Computed values

r²SCAN+rVV10 predicts that the reaction Ga(CH3)3(g) → Ga(CH3)2* + CH3* (dissociative adsorption) at the two atoms of one dimer (bare Ge and bare Ge) on otherwise Cl-terminated Ge(001)-(2×1) (2.56 nm² cell) has a difference in zero-point energy between the product and the separated reactants (product minus reactants) of 0.11 eV.